First-principles data

- In7GaAs8 [#119]: HSE calculated widest band gap in the vicinity of the Fermi level 0.374 eV, calculated electronic gap between occupied and empty levels 0.374 eV
- NiAgAl2 [#123], (110) facet, film thickness 6.1 Å: r²SCAN mean NN distance 2.525 Å, extent of the slab's atomic coordinates along the surface normal 4.277 Å, minimum distance between any two atoms 2.370 Å
- HgZn4S2Se3 [#8]: PET-OMAD-S (machine-learned potential) V/N 22.3 Å^3/atom
- MgHfZr3N5 [#8]: GGA-PBEsol formation energy per atom -1.84 eV per atom
- HfSnS4 [#164], neutral Hf-site vacancy, 36-atom supercell, referenced to the pure elements: rev-vdW-DF2 energy of formation 7.30 eV
- Ta2WGe6 [#21], Ga atom occupying a Ge lattice site (next to 5 Ge, 2 Ta and 3 W), 1/24 substitution: r²SCAN substitution energy -0.51 eV
- Ti2Ir9Ni [#123], neutral N interstitial, 48-atom supercell, referenced to the pure elements: GGA-PBEsol energy of formation 1.18 eV
- Co2Ga2Sn [P-3m1], neutral Ga vacancy, 30-atom cell: HSE density of states within about 0.4 eV of the Fermi energy 0.215 states/eV per atom, spin polarisation in the vicinity of the Fermi level -17.90 %
- zinc-blende InSb [F-43m]: HSEsol calculated widest band gap in the vicinity of the Fermi level 0.515 eV, calculated electronic gap between occupied and empty levels 0.515 eV [expt.: band gap = 0.18 eV (sphalerite, at Γ)]
- Sr2Cu3AuSn4 [P1]: SevenNet-0 (machine-learned potential) isotropic shear modulus μ (Hill approximation) 15.25 GPa, Young's modulus (Voigt–Reuss–Hill average) 41.89 GPa, highest phonon frequency at q = 0 for the cell used in the calculation 177.5 cm⁻¹, enthalpy of mixing ΔH_mix from the C2/m end members SrCu2Sn2 and SrAu2Sn2 0.739 meV per atom, νH 0.374, polycrystalline longitudinal sound velocity 3.214 km s⁻¹
- Nb2Mo2S7Se [#6], neutral S-site vacancy (site 1 of 7), 24-atom supercell, referenced to the pure elements: PET-OMAD-S (machine-learned potential) (remark: doubtful: it includes the strain energy of another functional's geometry) energy of formation 2.98 eV
- CuGa2Te4 [#111], Sb atom occupying a Te lattice site, 1/16 substitution: HISS density of states within about 0.4 eV of the Fermi energy 0.301 states/eV per atom
- Cr4ZnC2P [#187]: MACE-MPA-0 (machine-learned potential) formation energy per atom -0.14 eV per atom
- Sc4RuCu2Ga [R-3m], neutral Ga-on-Sc antisite (next to 4 Cu, 1 Ga, 3 Ru and 6 Sc), 32-atom cell: r²SCAN density of states within about 0.4 eV of the Fermi energy 0.558 states/eV per atom
- NbFe3 [#221]: GGA-PBEsol lattice parameter a 3.621 Å, mass per unit volume 9.112 g/cm3, mean NN distance 2.560 Å, Nb–neighbour distance averaged over the 12 closest atoms 2.560 Å
- tin monoarsenide [#194], (10-10) facet, film thickness 3.4 Å: HSE density of states within about 0.2 eV of the Fermi energy 0.398 states/eV per atom
- Nb2MoRu [#123]: r²SCAN density of states within about 0.4 eV of the Fermi energy 0.487 states/eV per atom
- Ba2SrPbSe4 [#10], neutral Se-site vacancy (next to 3 Ba, 2 Pb and 1 Sr), 32-atom supercell, referenced to the pure elements: PET-OMat-S (machine-learned potential) energy of formation 3.55 eV
- SrAg2 [#15]: r²SCAN density of states within about 0.4 eV of the Fermi energy 0.375 states/eV per atom
- discandium trisulfide [#164], 2D sheet, 3 ML: rMS-RPBEl average electron effective mass 0.83 mₑ
- Y6C2N [#12], (010) facet, film thickness 5.3 Å: BEEF-vdW density of states within about 0.2 eV of the Fermi energy 1.238 states/eV per atom
- Zr2MoGe2 [#127]: HSE formation energy per atom -0.79 eV per atom
- La2CuSn6 [Amm2]: r²SCAN lattice parameter a 4.540 Å, cell parameter along the b axis 4.503 Å, c 23.82 Å, mass per unit volume 7.184 g/cm3, mean NN distance 2.847 Å, minimum distance between any two atoms 2.515 Å
- AlNbC2 [#166], (11-20) facet, film thickness 9.3 Å: HSE density of states within about 0.2 eV of the Fermi energy 0.120 states/eV per atom